First-principles data

Calculations on CdSn<sub>3</sub>O<sub>4</sub> [I4mm] with HSE06+D3(BJ) yield a calculated E<sub>g</sub> (direct) of 1.839 eV and a hole effective mass (harmonic mean over directions) of 0.632 m₀.
Calculations on Ta2Mo5 [C2/m] with DFT (PBEsol) yield a D(E) averaged from about 0.2 eV below to about 0.2 eV above E<sub>F</sub> of 0.491 states/eV per atom.
Calculations on BN [P-6m2] (uniaxial strain ε = +2% along [1-100]) with r2SCAN+rVV10 yield a mean transverse normal strain of -0.183 %.
With DFT (PBEsol), we obtain for BaSnCuSe<sub>3</sub> [P2<sub>1</sub>/m] ((010) in-plane biaxial strain of +1%) a calculated E<sub>gap</sub> of 0.00 eV.